{"compound": "the reaction WF6(g) + 5 SiH3N(CH3)2(g) → WSi2(s) + 5 HN(CH3)2(g) + 3 SiF2(g) + 5 H2(g)", "method": "ωB97M(2) with measured sublimation enthalpies and rev-vdW-DF2's formation energy of the solid", "remark": "the same calculation in ωB97M-V missed its lab check", "ΔH_298K for the reaction [eV]": -0.74}